Se2O2F2 [C2] by r2SCAN with spin–orbit coupling → VB spin splitting 0.00 meV, valence-band spin-splitting strength αv 0.09 eV Å, magnitude of the conduction-band spin splitting 30 meV
Cu3AsSeS3 [Cm] by DFT-r2SCAN → real relative permittivity (n² − k²) at 633 nm 8.8, imaginary part of the relative permittivity at 633 nm 6.0
LaCu2Al9 [I4_1/amd] by DFT-r2SCAN → mean atomic volume 16.8 Å3/atom
Zr3SnP [Cmcm] by DFT-r2SCAN → mean atomic volume 21.5 Å3/atom
C10H18N4O3 [Cmcm] by r2SCAN+rVV10 → formation energy from the elements -0.27 eV/atom
LaNi5Ga2 [Immm] by DFT-r2SCAN → nearest-neighbour Ni–Ga distance 2.29 angstrom, nearest-neighbour La–Ni distance 3.07 angstrom
CmRhIr [Imma] by DFT-r2SCAN → magnitude of the Cm spin magnetic moment with spin-orbit coupling 6.70 Bohr magnetons, total spin magnetic moment with spin-orbit coupling 6.83 μB per formula unit
Ta3W [Cmmm] by DFT-r2SCAN (remark: metallic, and in good metals electrons carry most of the heat) → electronic heat conductivity λe at 300 K by the Wiedemann–Franz–Lorenz law 53 W m-1 K-1, bulk/shear modulus ratio 3.40, longitudinal sound velocity 4.25 km s⁻¹, sound velocity vT (shear mode) 1.95 km s⁻¹, Debye-averaged speed of sound 2.20 km s⁻¹, ΘD 253 K, lower limit of lattice thermal conductivity 0.68 W m-1 K-1
PdPtAuSn [I-4m2] by DFT-r2SCAN → hyperbolic bandwidth 0.00 eV, mean imaginary part of the interband dielectric function from 800 to 2500 nm 20
ZnAuF6 [P21/c] by DFT-r2SCAN → mean Bader charge on zinc atoms 1.59 e, mean Bader charge on gold atoms 1.93 e, mean Bader charge on fluorine atoms -0.59 e
Ba2ZnN2 [I4/mmm] by DFT-r2SCAN → elastic modulus c11 91.1 GPa, elastic modulus c12 29.5 GPa, elastic modulus c13 40.7 GPa, elastic modulus c33 133 GPa, elastic modulus c44 15.1 GPa, elastic modulus c66 36.3 GPa
Ca2Pt4AlSn3 [P-4m2] by DFT-r2SCAN → Ca 3d partial density of states at the Fermi level per eV per Ca atom 0.39, Pt 5d partial density of states at the Fermi level per eV per Pt atom 0.35, Al 3p partial density of states at the Fermi level per eV per Al atom 0.45, Sn 5s partial density of states at the Fermi level per eV per Sn atom 0.041, Sn 5p partial density of states at the Fermi level per eV per Sn atom 0.47
Ta8B11 [Imm2] by DFT-r2SCAN → mean atomic volume 10.4 Å3/atom
ZrNb2Fe9 [R-3m] by DFT-r2SCAN → mean atomic volume 13.6 Å3/atom
Ca3Au4In [R-3m] by DFT-r2SCAN (remark: metallic, and in good metals electrons carry most of the heat) → bulk/shear modulus ratio 3.94, longitudinal sound velocity 2.93 km s⁻¹, sound velocity vT (shear mode) 1.27 km s⁻¹, Debye-averaged speed of sound 1.44 km s⁻¹, ΘD 152 K, lower limit of lattice thermal conductivity 0.38 W m-1 K-1
K2Mn(SO4)2·4H2O [P-1] by r2SCAN+U → K 3p electron count per atom (filled states) 6.0, centroid of the occupied K 3p PDOS (E_VBM = 0) -11.97 eV, Mn 3d electron count per atom (filled states) 5.2, centroid of the occupied Mn 3d PDOS (E_VBM = 0) -1.77 eV, H 1s electron count per atom (filled states) 0.4, centroid of the occupied H 1s PDOS (E_VBM = 0) -8.07 eV